DFT results

Calculations on monoclinic AuCuGa₂Te₄ in #7 (temperature: 900, bands: hse06, carriers: holes, doping: 19) with AMSET without the carriers' screening of phonons (r2SCAN's bands fitted to HSE06's, with spin-orbit coupling) yield a Seebeck coefficient calculated with AMSET at 900 K and a hole concentration of 10¹⁹ cm⁻³ of 399 μV K⁻¹, an AMSET-calculated p-type power factor maximized over carrier concentration at 900 K of 26.4 μW/(cm K²), a (S²σ)_max for hole doping along the highest-PF axis (AMSET, T = 900 K) of 29.0 μW/(cm K²), a p-type power factor anisotropy at 900 K (AMSET, best-axis peak over worst-axis value at the same doping) of 1.2 and a dimensionless figure of merit at 900 K, optimized over hole concentration, for an assumed phonon thermal conductivity of 1.25.
Calculations on tetragonal AgCuGeMgTe₄ in #82 (temperature: 900, bands: hse06, carriers: holes, doping: 19) with AMSET without the carriers' screening of phonons (r2SCAN's bands fitted to HSE06's, with spin-orbit coupling) yield a Seebeck coefficient calculated with AMSET at 900 K and a hole concentration of 10¹⁹ cm⁻³ of 427 μV K⁻¹.
With AMSET without the carriers' screening of phonons (r2SCAN's bands fitted to HSE06's, with spin-orbit coupling), we obtain for monoclinic Ga₂Se₅ in #5 (temperature: 900, bands: hse06, carriers: holes, doping: 19) a Seebeck coefficient calculated with AMSET at 900 K and a hole concentration of 10¹⁹ cm⁻³ of 478 μV K⁻¹, an AMSET-calculated p-type power factor maximized over carrier concentration at 900 K of 3.6 μW/(cm K²), a (S²σ)_max for hole doping along the highest-PF axis (AMSET, T = 900 K) of 9.3 μW/(cm K²), a p-type power factor anisotropy at 900 K (AMSET, best-axis peak over worst-axis value at the same doping) of 13.7 and a dimensionless figure of merit at 900 K, optimized over hole concentration, for an assumed phonon thermal conductivity of 0.28.
With AMSET without the carriers' screening of phonons (r2SCAN's bands fitted to HSE06's, with spin-orbit coupling), we obtain for cubic AlAuZr in #216 (temperature: 900, bands: hse06, carriers: holes, doping: 19) a Seebeck coefficient calculated with AMSET at 900 K and a hole concentration of 10¹⁹ cm⁻³ of 423 μV K⁻¹, an AMSET-calculated p-type power factor maximized over carrier concentration at 900 K of 61.9 μW/(cm K²), a (S²σ)_max for hole doping along the highest-PF axis (AMSET, T = 900 K) of 61.9 μW/(cm K²), a p-type power factor anisotropy at 900 K (AMSET, best-axis peak over worst-axis value at the same doping) of 1.0 and a dimensionless figure of merit at 900 K, optimized over hole concentration, for an assumed phonon thermal conductivity of 2.31.